First-principles data

- CaY10HfON11 (P4/mmm): r2SCAN+rVV10 specific surface energy of the easiest face in its most favourable termination 0.91 J m⁻²
- Sc4As3 (I-43d): DFT (r2SCAN) magnetic moment per atom 0.37 μ_B/atom
- GdScTeO6 (P321): DFT (r2SCAN) atomic volume 13.0 Å^3/atom
- Ba3CoO5 (P4/ncc): r2SCAN+rVV10 magnetic moment per atom 0.00 μ_B/atom